{"formula": "SnSi4C5", "sg": "R3m", "case": "+2.4% biaxial strain in the (10-10) plane", "xc": "PET-OMAD-S (machine-learned potential)", "mean atomic volume [Å3/atom]": 12}
{"formula": "TlInN2", "sg": "Cm", "xc": "PET-OMAD-S (machine-learned potential)", "mean atomic volume [Å3/atom]": 16}
{"formula": "MnCoAlSi", "sg": "F-43m", "case": "-0.75% [111] uniaxial strain", "xc": "optB88-vdW", "mean atomic volume [Å3/atom]": 11}
{"formula": "InAlO3", "sg": "P63/mmc", "case": "pressurized to 3 GPa", "xc": "DFT (PBEsol)", "mean atomic volume [Å3/atom]": 11}